First-principles data

the O-covered Ir–Rh–Ir(111) surface under a strain of -3% was studied in the mean of r2SCAN and BEEF-vdW, where its adsorption energy of atomic oxygen at 1/4 monolayer coverage equals -1.43 eV, its ΔE_ads(O, 1/4 → 1/2 ML) equals -1.08 eV, its E_ads(O) from 1/2 to 1 ML equals 0.13 eV, its Φ(1/4 ML) − Φ(clean) equals 0.29 eV, its perpendicular O vibrational frequency at 1/4 ML equals 524 cm^-1 and its ΔE_swap of the top two layers with O adsorbed equals -0.14 eV atom⁻¹.

oxygen on Ti(0001) was studied in the mean of r2SCAN and BEEF-vdW, where its adsorption energy of atomic oxygen at 1/4 monolayer coverage equals -6.08 eV, its ΔE_ads(O, 1/4 → 1/2 ML) equals -5.76 eV, its E_ads(O) from 1/2 to 1 ML equals -4.96 eV, its Φ(1/4 ML) − Φ(clean) equals -0.19 eV, its perpendicular O vibrational frequency at 1/4 ML equals 461 cm^-1 and its ΔE_swap of the top two layers with O adsorbed equals 0.00 eV atom⁻¹.

Within the mean of r2SCAN and BEEF-vdW, O/Zr(0001) (ε = -2%) is found to have an adsorption energy of atomic oxygen at 1/4 monolayer coverage of -5.91 eV, a ΔE_ads(O, 1/4 → 1/2 ML) of -5.75 eV, an E_ads(O) from 1/2 to 1 ML of -5.07 eV and a ΔE_swap of the top two layers with O adsorbed of 0.00 eV atom⁻¹.

chemisorbed O on 1 ML Os/Ag(111) strained by -2% was studied in the mean of r2SCAN and BEEF-vdW, where its adsorption energy of atomic oxygen at 1/4 monolayer coverage equals -3.68 eV and its ΔE_swap of the top two layers with O adsorbed equals 1.2 eV atom⁻¹.

Within the mean of r2SCAN and BEEF-vdW, chemisorbed O on 1 ML Ir/Pt(111) strained by -0.5% is found to have an adsorption energy of atomic oxygen at 1/4 monolayer coverage of -2.15 eV, a perpendicular O vibrational frequency at 1/4 ML of 454 cm^-1 and a ΔE_swap of the top two layers with O adsorbed of 0.20 eV atom⁻¹.

Within r2SCAN (VASP), oxygen on a monolayer of Ru on Ir(111) at +8% strain is found to have an adsorption energy of atomic oxygen at 1/4 monolayer coverage of -3.34 eV and a ΔE_ads(O, 1/4 → 1/2 ML) of -2.58 eV.

oxygen on the (111) face of aluminum with a layer of iridium just beneath the top atomic layer was studied in the mean of r2SCAN and BEEF-vdW, where its adsorption energy of atomic oxygen at 1/4 monolayer coverage equals -4.64 eV, its ΔE_ads(O, 1/4 → 1/2 ML) equals -4.67 eV, its E_ads(O) from 1/2 to 1 ML equals -5.31 eV, its Φ(1/4 ML) − Φ(clean) equals 0.20 eV, its perpendicular O vibrational frequency at 1/4 ML equals 451 cm^-1 and its ΔE_swap of the top two layers with O adsorbed equals 2.4 eV atom⁻¹.

O/Co(0001) (ε = -4.5%) was studied in the mean of r2SCAN and BEEF-vdW, where its adsorption energy of atomic oxygen at 1/4 monolayer coverage equals -2.33 eV, its ΔE_ads(O, 1/4 → 1/2 ML) equals -1.28 eV, its E_ads(O) from 1/2 to 1 ML equals -0.17 eV, its Φ(1/4 ML) − Φ(clean) equals 0.90 eV, its perpendicular O vibrational frequency at 1/4 ML equals 537 cm^-1 and its ΔE_swap of the top two layers with O adsorbed equals 0.00 eV atom⁻¹.

O/Ir(111) (ε = +5%) was studied in r2SCAN (VASP, free layers: 2, k points: 12, layers: 4), where its adsorption energy of atomic oxygen at 1/4 monolayer coverage equals -2.31 eV and its ΔE_ads(O, 1/4 → 1/2 ML) equals -1.56 eV.

Within r2SCAN (VASP, four layers), O/Pd(111) (ε = -2%) is found to have an adsorption energy of atomic oxygen at 1/4 monolayer coverage of -1.42 eV and a Φ(1/4 ML) − Φ(clean) of 0.49 eV.

oxygen on Cu(111) at +2.7% strain was studied in RPA (GPAW, free layers: 2, k points: 12, layers: 4), where its adsorption energy of atomic oxygen at 1/4 monolayer coverage equals -1.56 eV and its ΔE_ads(O, 1/4 → 1/2 ML) equals -0.25 eV.

O/Ni(111) (ε = -3%) was studied in r2SCAN (VASP, four layers), where its adsorption energy of atomic oxygen at 1/4 monolayer coverage equals -2.42 eV and its Φ(1/4 ML) − Φ(clean) equals 0.96 eV.

oxygen on Pt(111) at +5% strain was studied in BEEF-vdW (VASP), where its adsorption energy of atomic oxygen at 1/4 monolayer coverage equals -1.43 eV and its Φ(1/4 ML) − Φ(clean) equals 0.22 eV.

Within r2SCAN (VASP, free layers: 2, k points: 12, layers: 4), the O-covered Ni–Co–Ni(111) surface under a strain of +2% is found to have an adsorption energy of atomic oxygen at 1/4 monolayer coverage of -2.42 eV and a Φ(1/4 ML) − Φ(clean) of 0.92 eV.

O/V(110) was studied in HSE06 (VASP, free layers: 2, layers: 6), where its adsorption energy of atomic oxygen at 1/4 monolayer coverage equals -5.46 eV and its Φ(1/4 ML) − Φ(clean) equals -0.44 eV.

oxygen on Rh(111) at +1.5% strain was studied in BEEF-vdW (VASP, free layers: 2, k points: 12, layers: 4), where its adsorption energy of atomic oxygen at 1/4 monolayer coverage equals -1.81 eV.

Within RPA (VASP), oxygen on a monolayer of Ni on Ni on Cu(111) at +2% strain is found to have an adsorption energy of atomic oxygen at 1/4 monolayer coverage of -2.18 eV.

Within r2SCAN (VASP, free layers: 2, k points: 12, layers: 4), chemisorbed O on 1 ML Mo/Pt(111) strained by +3% is found to have an adsorption energy of atomic oxygen at 1/4 monolayer coverage of -4.65 eV and a perpendicular O vibrational frequency at 1/4 ML of 507 cm^-1.

chemisorbed O on 1 ML of Pt on Ag-covered Au(111) was studied in HSE06 (our DFT code, free layers: 2, layers: 4), where its adsorption energy of atomic oxygen at 1/4 monolayer coverage equals -1.51 eV, its ΔE_ads(O, 1/4 → 1/2 ML) equals -0.76 eV and its Φ(1/4 ML) − Φ(clean) equals 0.05 eV.

Within the mean of r2SCAN and BEEF-vdW, oxygen on the (111) face of thorium with a layer of cerium just beneath the top atomic layer is found to have an adsorption energy of atomic oxygen at 1/4 monolayer coverage of -5.35 eV and a perpendicular O vibrational frequency at 1/4 ML of 353 cm^-1.

the O-covered Re–Tc–Re(0001) surface under a strain of -2% was studied in r2SCAN (our DFT code, free layers: 2, k points: 18, layers: 4), where its adsorption energy of atomic oxygen at 1/4 monolayer coverage equals -3.66 eV and its Φ(1/4 ML) − Φ(clean) equals 0.09 eV.

Within the mean of r2SCAN and BEEF-vdW, O/Tc(0001) (ε = +9%) is found to have an adsorption energy of atomic oxygen at 1/4 monolayer coverage of -4.11 eV, a ΔE_ads(O, 1/4 → 1/2 ML) of -3.69 eV, an E_ads(O) from 1/2 to 1 ML of -2.97 eV, a perpendicular O vibrational frequency at 1/4 ML of 414 cm^-1 and a ΔE_swap of the top two layers with O adsorbed of 0.00 eV atom⁻¹.

Within RPA (VASP, free layers: 2, layers: 4), oxygen on the (111) face of rhodium with a layer of ruthenium just beneath the top atomic layer is found to have an adsorption energy of atomic oxygen at 1/4 monolayer coverage of -1.65 eV and a ΔE_ads(O, 1/4 → 1/2 ML) of -1.11 eV.

O/Hf(0001) (ε = +2%) was studied in r2SCAN (VASP, free layers: 2, k points: 12, layers: 6), where its adsorption energy of atomic oxygen at 1/4 monolayer coverage equals -6.62 eV and its Φ(1/4 ML) − Φ(clean) equals -0.36 eV.